{"formula": "wurtzite-derived MoN4Zn3", "case": "under biaxial strain of -3% in the (001) plane", "xc": "r2SCAN meta-GGA", "largest Mo–ligand distance in the first coordination shell [Å]": 1.861, "ε_⊥ (normal to the (001) plane) [%]": 2.336}
{"formula": "MoPt2", "sg": "Immm", "case": "-0.5% uniaxial strain along [100]", "xc": "r2SCAN meta-GGA", "largest Mo–ligand distance in the first coordination shell [Å]": 2.796, "mean transverse strain ε_trans [%]": 0.139}
{"formula": "beta-Mo2O8Zr", "case": "-2% axial strain in the [100] direction", "xc": "r2SCAN meta-GGA", "largest Mo–ligand distance in the first coordination shell [Å]": 2.032, "mean transverse strain ε_trans [%]": 1.074}